1. gas-phase dissociation AlMe3(PH3) → AlMe3 + PH3: PBE0-D3(BJ)//ωB97X-D3(BJ) (remark: not checked against measurements) dissociation energy at 0 K 0.47 eV
2. vacancy-compensated Er-doped Pca2₁ Hf₀.₅Zr₀.₅O₂, Er on 6.25% of cation sites and vacancies on 1.56% of O sites, zero stress, single Hf₁₅Zr₁₅Er₂O₆₃ SQS, homogeneous polarization switching via Pbcm, O ions crossing the cation planes: DFT (r2SCAN) (remark: not checked against measurements) transition-state energy for polarization switching, relative to the initial polar state 159.0 meV per formula unit, reaction energy of polarization switching, E_final − E_initial, without dopant rearrangement 3.5 meV per formula unit, Psp (half the switching charge along c) 67.6 μC cm⁻²
3. NH adsorbed on the amorphous HfO₂ surface carrying 6.7 OH per square nanometre, molecular adsorbate, areal density 0.84 nm⁻²: r2SCAN+rVV10 (remark: one small patch, and a learned potential made the glass; a bond of the surface opens) net Bader charge of the adsorbate -0.42 e, vacuum level shift upon adsorption -0.03 eV, magnitude of the net Hirshfeld spin moment on the adsorbate 0.00 μB
4. C₂H₆(a) → C₂H₅(a) + H(a) on the Al-terminated (100) face of RuAl: rev-vdW-DF2 (remark: this method missed its lab check) Ea from the adsorbed reactant 1.40 eV, ETS relative to the gas-phase reactant 1.20 eV
5. thermal ALD of rhodium on Rh(211) with [RhCl(PF₃)₂]2 as the precursor, followed by O₃ and then H₂, doses: 10 Pa for 2 s then 100 Pa for 10 s then 100 Pa for 10 s, with 5 s purges: a mean-field microkinetic model on optB88-vdW//rev-vdW-DF2 (worse than guessing on published processes) (remark: this model missed its lab check; every site acts as a step edge in the model; unlimited, CVD-like growth from an endless supply of gas) net Rh growth per cycle at 400 °C 30 atoms/nm²
6. low-quartz SiO₂ (0001) surface covered with geminal silanols at 9.7 OH groups per nm², etch step (*O)2SiF2 + CH3F(g) → (*O)SiF3 + *OCH3 (CH3F breaking the Si-O back bond), A_cell = 1.44 nm²: r2SCAN+rVV10 (remark: not checked against measurements) pre-reaction adsorption energy (negative = favorable) -0.44 eV, E(product) − E(separated reactants) 1.34 eV, reaction energy ΔE at the best site identified (product minus isolated reactants) 0.46 eV
7. a-InGaZnO₄ (cooling rate 3 K/ps), Ga atom (neighbours O at 1.84, 1.87 and 1.89 Å; H at 1.52 Å; nearest metal Zn at 2.97 Å; 1.52 Å from the defect) at an O vacancy holding one H (charge -1; as H on metal; the missing O was bonded to 1 In, 1 Ga and 2 Zn; nearest metals Ga at 1.2 Å, Ga at 1.7 Å, Ga at 2.8 Å, Zn at 3.0 Å and In at 3.3 Å): LAK on r2SCAN geometries (remark: such values missed their lab check; a learned potential made the glass; it may ionize in a larger cell; metals trap two of the electrons, and in HSE06 such forms are almost never as stable as charge +1) ⁷¹Ga QCC (C_Q) -28.2 MHz, ηQ 0.85
8. amorphous oxide with a metal composition of In:Ga:Zn = 2:1:3, Ga atom (with a share of the trapped electrons; neighbours O at 1.89, 1.93 and 1.96 Å; nearest metal In at 2.83 Å; 1.55 Å from the defect) at an O vacancy (charge 0; the missing O was bonded to 1 In, 2 Ga and 1 Zn; nearest metals Ga at 1.5 Å, In at 1.9 Å, Zn at 2.0 Å, Ga at 2.4 Å and In at 3.2 Å): r2SCAN ΔSCF (remark: not checked against measurements; a learned potential made the glass) Ga 2p XPS binding energy shift vs. the mean over Ga atoms in the defect-free film -0.50 eV
9. CH₃N(C)CH₂CNCH₂* → CH₃N(C)CH₂CNCH* + H* on Co(0001): rev-vdW-DF2 (remark: this method missed its lab check) Ea from the adsorbed reactant 0.56 eV
10. gas-phase dissociative ionization e⁻ + CuCp(py) → Cu(py) + Cp⁺ + 2 e⁻, py: pyridine: B2GP-PLYP-D3(BJ)//ωB97X-D3(BJ) (remark: not checked against measurements) thermochemical threshold at 0 K 11.63 eV
11. isolated neutral H–Fe diatomic system, state: lowest found, energy reference: free atoms: scalar-relativistic PBE0 (remark: not checked against measurements) interaction energy at a separation of 1.2 Å -0.789 eV, interaction energy at a separation of 1.3 Å -1.493 eV
12. gas-phase electron-impact dissociative ionization e + RhClBr → RhCl⁺ + Br + 2e: B2GP-PLYP-D3(BJ)//ωB97X-D3(BJ) (remark: not checked against measurements) thermochemical threshold at 0 K 11.54 eV
13. Ru(0001) with one hcp-bound O atom per four top-layer Ru atoms (2×2 periodicity), surface Ru atom (bonded to O and 9 Ru, and to Mo of the adsorbate; 1.1 Å below the adsorbate-free surface's top heavy atom) beside reacted MoOCl4 (split into Cl3MoO (on O and Ru) and Cl (on Ru)), areal coverage of 0.99 per square nanometer: PBEsol ΔSCF on r2SCAN+rVV10 geometries (remark: its lab check passed, but had no case like this; other products may be lower) Fermi-referenced Ru 3d5/2 XPS binding energy calibrated to a single measured peak 280.03 eV, Ru 3d5/2 binding energy shift relative to the substrate peak 0.03 eV
14. (100) LiF surface, reaction Li* + F* + HNMe2(g) → Li(NMe2)* + HF(g) at a top Li atom (originally bonded to 5 F), 1.18 nm² slab cell: RPBE//r2SCAN+rVV10 (remark: not checked against measurements) energy of reaction for ligand uptake 3.16 eV
15. otherwise H-covered Ge(001)-2×1, reaction Cl* + H* → HCl(g) (recombinative desorption) with one atom from each of two neighbouring top atoms that aren't dimerised (GeH-Cl and GeH-H), 2.56 nm² cell: HSE06-D3(BJ)//r2SCAN+rVV10 with a ωB97M-V cluster correction (remark: r2SCAN+rVV10 missed its lab check on barriers; a lower path may exist) forward activation energy 2.27 eV, backward barrier from the adsorbed products 1.83 eV
16. Cl at the coincidence-site interface formed by Ir(111) and wurtzite-type AlN(0001̄) with N termination, solute on an Ir site, 1.7 Å from the interface, 0.77 nm²/solute, 4:3 matched surface cells, rotated 30°, AlN strained by 1%/1%: DFT (r2SCAN) (remark: not checked against measurements; an idealized interface, with no sites tried inside the AlN; the solute relaxes over 1 Å off that site) segregation energy ΔE_seg from a bulk Ir substitutional site (negative if bound) -2.07 eV